- trigonal Co2Ga2Sn (No. 164), Ga_{Co}⁰ center, 30 atoms per supercell: r²SCAN electronic density of states near the Fermi level (within about 0.4 eV) 0.501 states/eV per atom
- KNa2CrO4 (I-42m), (100) surface, 8.6 Å film: HISS calculated band gap Eg 3.1 eV
- tetragonal HgSe4SiTl2(001) surface (No. 121), 13.4 Å slab: MACE-MPA-0 (machine-learned potential) surface energy 0.4 J m-2
- rhombohedral C9GeMo2Si6W2 (No. 160), intermediate pair: r2SCAN+SOC (remark: doubtful: it includes the strain energy of another functional's geometry) binding energy Eb of the defect pair (negative for attraction) -2.710 eV
- trigonal AsPt (No. 164): PBEsol electronic density of states near the Fermi level (within about 0.4 eV) 0.395 states/eV per atom
- gamma2-Al8Mn5, Cu_{Mn} center (next to 7 Al and 5 Mn), 1 out of 10: PBEsol (remark: doubtful) electronic density of states near the Fermi level (within about 0.4 eV) 0.624 states/eV per atom, spin polarization P close to the Fermi level -5.91 %, total spin moment ms of the cell 2.765 μB, largest atomic spin magnetic moment 1.300 μB
- Al4P2AsSb (P3m1), (11-20) surface, 4.0 Å film: r2SCAN+rVV10 VBM depth below vacuum 5.9 eV
- monoclinic As8CdGe2Pb2Zn3 (No. 5): PET-MAD-S 1.6 (machine-learned potential) transverse acoustic velocity vT in polycrystalline form 2.240 km/s, Debye temperature (elastic) 253.4 K
- trigonal AgGa4Zn7 (No. 164), V_{Ag}⁰ center, 48-atom supercell, elemental reference states: r2SCAN+D3(BJ) E_form 0.7 eV
- 2H-tungsten(IV) telluride, Ti_{W} center, Ti doping level: 12.5%: rVV10 (remark: doubtful: the cell isn't fully relaxed) total spin moment ms of the cell 0.724 μB, largest atomic spin magnetic moment 0.124 μB
- trigonal CuMgS2(11-20) surface (No. 156), 5.7 Å slab: MGGAC workfunction 5.8 eV
- Hf3ZrCl8 (Cm): LDA (remark: doubtful) average electron effective mass 0.52 m₀
- double perovskite lanthanum zinc titanate(010) surface, 11.2 Å slab: PBEsol EA 2.9 eV
- hexagonal PbSe2Zn (No. 186), Ga_{Pb} center, 1 out of 8: r2SCAN+rVV10 total spin moment ms of the cell 0.999 μB, largest atomic spin magnetic moment 0.281 μB
- BaSr (Fd-3m), (111) surface, 11.0 Å film: PBEsol workfunction 2.5 eV
- triclinic Cu4InPd7(001) surface (No. 2), 19.8 Å slab: r²SCAN workfunction 4.9 eV